* vacuum-separated HfO$_{2}$ (101) slab containing 8 cation planes and constructed from the non-centrosymmetric orthorhombic structure (space group Pca2_1), clean slab at +3% equibiaxial strain, polar axis along [001]: LDA on r²SCAN+rVV10 geometries (remark: not checked against measurements) E$_{bulk}$(parent crystal, same strain) − E$_{bulk}$(monoclinic P21/c, unstrained) 149.0 meV per cation
* GaN(0001) with three OH and one H$_{2}$O per four surface Ga atoms, (dimethylamino)trimethylsilane adsorbed, 10 Pa gas pressure, 1.05 nm² cell: transition-state theory on rev-vdW-DF2//r²SCAN+rVV10 (remark: not checked against measurements; the polar slab has an unscreened field; the slab has a lower form) log10 of the equilibrium site occupancy (fraction of sites) by the intact molecule at 250 °C, neglecting reactions -9.0
* otherwise clean Si(001)-2×1, band of the bend of SiH bonded to Ge and two Si (mixed with the motion of the slab's own bonds; the lower in wavenumber of 2 such; one mode per cell) at the reacting site after the step SiH2* → SiH* + H* (bridging neighbouring atoms of two dimers in one row (Si and Ge)), 2.4 nm² cell: rev-vdW-DF2 (remark: the product may have lower forms) harmonic vibrational wavenumber ν̃ 449 1/cm
* monoclinic InGaZnO$_{4}$ (indium gallium zinc oxide) (P2/m, no. 10), Ti dopant on a Ga site, Ga and Zn ordered in rows, charge +1, atom: Zn with 5 O at 1.95 to 2.46 Å, 3.3 Å from the defect: HSE06 ΔSCF on r²SCAN geometries (remark: such values missed their lab check, which had only other elements) Zn 2p core-level binding energy shift from the defect-free crystal 0.47 eV
* the aqueous cleavage of the Si-N bond of Si(NH2)3-NHSiH3 (a cluster model of silicon nitride) by water (helped by NH4⁺), 3 further explicit waters, etchant at 1 mol/L, associative path: r²SCAN-D4/SMD//B3LYP-D4 (remark: this method missed its lab check; in ωB97M-V/SMD it lies below a neighboring minimum, so is no barrier from that side) free energy of the H-transfer transition state TS3 relative to the isolated reactants at 25 °C -34.0 kJ/mol
* bare W(110), reaction Hthd → C11H19O2* + H* (in which further bonds part too; Hthd = 2,2,6,6-tetramethyl-3,5-heptanedione (enol)), 1.48 nm² cell, gas at 10 Pa: transition-state theory on optB88-vdW//r²SCAN+rVV10 (remark: r2SCAN+rVV10 missed its lab check on sticking probabilities) k$_{B}$ T² d ln k/dT for the reaction from the adsorbed state at 250 °C 0.51 eV, log10 of the forward rate constant from the adsorbed state (s⁻¹) at 250 °C 7.9, log10 γ (γ = reaction probability per collision) at 250 °C 0.0
* fluorine-passivated Si$_{0.5}$Ge$_{0.5}$(100)-2×1 surface with a single F bonded to every dimer atom, etch step (*Ge)(*GeF)(*Si)SiF + HF(g) → (*Ge)(*GeF)SiF2 + *SiH (HF breaking the Si-Si back bond), Si site with initial bond lengths Si–F 1.59 Å, Si–Si 2.35 Å, Si–Ge 2.39 and 2.47 Å, cleavage of the 2.35 Å bond, 1.22 nm² surface cell: r²SCAN+rVV10 (remark: this method missed its lab check on barriers; one random arrangement of the alloy) barrier height ΔE‡ above the adsorbed pre-reaction complex 1.65 eV, energy of the transition state with respect to the infinitely separated reactants 1.06 eV, backward activation energy E$_{a}$,b 1.99 eV
* a-In–Ga–Zn–O with cation ratio In:Ga:Zn = 5:1:6, O atom (neighbours Ga at 1.98 Å (which has 4 O), Zn at 2.05 Å (4 O), In at 2.16 Å (5 O), In at 2.18 Å (5 O); 2.38 Å from the defect) at an O vacancy holding one H (charge +1; as H on metal; the missing O was bonded to 1 In, 1 Ga and 2 Zn; nearest metals Ga at 1.8 Å, Zn at 2.0 Å, In at 2.1 Å, Zn at 2.7 Å and Zn at 3.0 Å): LAK ΔSCF on r²SCAN geometries (remark: not checked against measurements; a learned potential made the glass; without the cell's charged background, about 0.2 eV higher per unit of positive charge) O 1s XPS binding energy shift vs. the mean over O atoms in the defect-free film 0.83 eV
* GaAs (gallium arsenide), interstitial W atom, charge q = 0, n$_{def}$ = 1×10²⁰ cm⁻³: PBEsol (partly with r²SCAN force constants) + T-matrix and Boltzmann transport (remark: the same calculation in r2SCAN missed its lab check; from a small supercell, whose images affect the defect strongly; the force constants are rough) average inverse relaxation time for phonon-defect scattering at 0.5 THz (force-constant change ΔK only) 0.088 ns⁻¹, average inverse relaxation time for phonon-defect scattering at 1 THz (force-constant change ΔK only) 2.9 ns⁻¹, average inverse relaxation time for phonon-defect scattering at 1.5 THz (force-constant change ΔK only) 210 ns⁻¹, average inverse relaxation time for phonon-defect scattering at 2 THz (force-constant change ΔK only) 110 ns⁻¹, average inverse relaxation time for phonon-defect scattering at 3 THz (force-constant change ΔK only) 89 ns⁻¹, average inverse relaxation time for phonon-defect scattering at 4 THz (force-constant change ΔK only) 140 ns⁻¹
* a-Al$_{2}$SiO$_{5}$, reaction Si-O + NH3 → Si-NH2 + H-O of one molecule with one Si-O bond, single site picked for low TS energy, d(Si–O) = 1.57 Å, attacked Si coordination 4 O, leaving O coordination 1 Si + 1 Al, ∠Si–O–Al = 147°: transition-state theory on r²SCAN+rVV10 (remark: not checked against measurements; a learned potential made the glass; other bonds change too; may be several orders of magnitude too high; the search is unsure in glasses with a metal; the attacked bond doesn't fully break; no tunnelling or back reaction) log10(r/s⁻¹) for the per-bond rate r at 25 °C and an equilibrium gas pressure of 1 bar -10.9
* Be-substituted m-phase Hf$_{0.5}$Zr$_{0.5}$O$_{2}$ (P21/c) with a Be cation fraction of 3.12% and a compensating O-vacancy fraction of 1.56%, stress-free, Zr$_{16}$Hf$_{15}$BeO$_{63}$ SQS supercell, one configuration: DFT-PBEsol mean static dielectric constant at fixed strain 19.0, lowest principal static κ at fixed strain 15.8, middle principal static relative permittivity at fixed strain 20.0, largest principal static dielectric constant at fixed strain 21.3
* interstitial O in amorphous In-Ga-Zn-O with an In:Ga:Zn atomic ratio of 1:3:6, at the position where it settles into a peroxide moiety at charge 0, one O bridging Zn atoms at 1.96 and 1.98 Å, the other bridging Zn atoms at 2.01 and 2.07 Å: DD-PBE0 (remark: a learned potential made the glass; not checked against measurements, and a related check on crystals missed; a single hole may be bound too weakly; one site in one model; includes a lasting rearrangement of the glass) effective electron correlation energy (U) -0.63 eV
* gaseous CH3CN, at 10 Pa with 100 Pa N$_{2}$ as the bath gas: unimolecular rate theory on PBE0-D3(BJ) (remark: the same calculation in ωB97M-V missed its lab check on main-group rates; faster routes may be missing) log10 of the upper limit to the total single-step unimolecular decomposition rate in s⁻¹ at 100 °C -38.1, log10 of the upper limit to the total single-step unimolecular decomposition rate in s⁻¹ at 200 °C -27.0, log10 of the upper limit to the total single-step unimolecular decomposition rate in s⁻¹ at 300 °C -19.8, log10 of the upper limit to the total single-step unimolecular decomposition rate in s⁻¹ at 400 °C -14.8
* bare (110) face of molybdenum, reaction Mo(CO)6 → Mo(CO)5* + CO* at a full inhibitor layer of hexafluoroacetylacetone (enol) (bound by Hhfac → C5HO2F6* + ½ H2; 2.6 per nm²), surface cell area 1.54 nm²: optB88-vdW//r²SCAN+rVV10 (remark: not checked against measurements; the inhibitors move aside, over an unknown barrier; the top may be a constrained point on the way into the layer) energy of the transition state with respect to the separated reactants 3.51 eV, transition-state energy difference between the inhibited and uninhibited surfaces (inhibited − uninhibited, each at its best site) 7.83 eV
* gas-phase dissociative electron attachment e⁻ + InMe(nBu) → In(nBu) + CH3⁻: PBE0-D3(BJ)//ωB97X-D3(BJ) (remark: not checked against measurements) thermodynamic threshold energy at 0 K 1.24 eV
* OH-terminated α-cristobalite SiO$_{2}$(101), 4.9 single SiOH/nm², reaction O-Si(OEt)3* → O-Si(OH)(OEt)2* + CH2=CH2 (alkene elimination; following O-H* + Si(OEt)4 → O-Si(OEt)3* + EtOH; the grafted Si is bonded to one O of the surface), 1.63 nm² supercell: ωB97M-V//r²SCAN+rVV10 (remark: not checked against measurements) ΔE to the non-interacting products (reaction energy) 0.98 eV, energy change of reaction to the separated products at the most favorable site identified 0.83 eV, surface reaction energy excluding product desorption 0.65 eV, desorption energy of the volatile product 0.33 eV